{"formula": "Ga2CS", "sg": "R3m", "xc": "DFT (PBEsol)", "elastic Debye temperature [K]": 444.0}
{"formula": "tetragonal FeTe", "sg": "P4/nmm", "case": "sheet, 2 layers", "xc": "optB88-vdW", "net moment [μB/atom]": 1.1}
{"formula": "RuCoPtNi", "sg": "P4mm", "xc": "DFT (PBEsol)", "lowest optical phonon at the zone centre (negative if imaginary) [cm⁻¹]": 105.9}
{"formula": "rutile-type chromium dioxide", "case": "(1 0 0) surface plane, 6.6 Å thick", "xc": "DFT (PBE)", "remark": "doubtful: it includes the strain energy of another functional's geometry", "surface energy [J/m2]": 1.1}
{"formula": "C54 titanium disilicide", "xc": "r2SCAN meta-GGA", "density of states within about 0.4 eV of the Fermi level [states/eV per atom]": 0.334}
{"formula": "wurtzite AlN", "sg": "P63mc", "case": "(10-10) surface, 8.1 Å film", "measured": "AlN (P63mc): electron affinity 1.9 eV", "xc": "HSE06@PBE", "electron affinity [eV]": 2.7}
{"formula": "Ge3Sb2SeS2Te3", "sg": "Cm", "xc": "PET-MAD-S 1.6 (machine-learned potential)", "remark": "doubtful: the cell and its end members may not have kept one structure", "energy of mixing from Ge3Sb2Se3Te3 and Ge3Sb2S3Te3 in the Cm structure [meV/atom]": -1.401}
{"formula": "GaTeCl", "sg": "Pnnm", "case": "sheet, number of layers: 3", "xc": "r2SCAN+D3(BJ)", "hole mass (harmonic mean over directions) [m_e]": 0.335}
{"formula": "wurtzite ZnSe", "sg": "P63mc", "case": "(11-20) surface, 6.1 Å film", "measured": "ZnSe (phase not stated): ionisation energy 6.82 eV (photothreshold)", "xc": "PBEsol+D3(BJ)", "ionization energy [eV]": 5.9}
{"formula": "TaSn2S5Se", "sg": "P3m1", "case": "Br on the S site (BrS) (site 4 of 5), substitution level 1/20", "xc": "PBE+D3(BJ)", "substitution energy [eV]": -0.1}
{"formula": "AgLiCl2", "sg": "R-3m", "case": "(10-10) surface plane, 6.4 Å thick", "xc": "r2SCAN meta-GGA", "electron affinity [eV]": 4.4}
{"formula": "CsRbY2Cd2N4", "sg": "P222", "xc": "optB88-vdW", "energy of formation [eV/atom]": -0.6}
{"formula": "pyrite-type platinum diantimonide", "case": "Si on the Sb site (SiSb), substitution level 1/32", "xc": "r2SCAN meta-GGA", "density of states within about 0.4 eV of the Fermi level [states/eV per atom]": 0.151}
{"formula": "B1 indium nitride", "case": "neutral antisite In on the N sublattice (InN), periodic cell with 32 atoms", "xc": "DFT (PBEsol)", "remark": "doubtful", "density of states within about 0.4 eV of the Fermi level [states/eV per atom]": 0.225}
{"formula": "dicalcium nitride (Ca2N)", "sg": "R-3m", "case": "(11-20) surface plane, 3.6 Å thick", "xc": "DFT-LDA", "remark": "doubtful: it includes the strain energy of another functional's geometry", "surface energy [J/m2]": 0.7}
{"formula": "SrAg2AlSb", "sg": "I4mm", "case": "(100) surface, 4.4 Å film", "xc": "DFT (PBE)", "remark": "doubtful: it includes the strain energy of another functional's geometry", "surface energy [J/m2]": 0.8}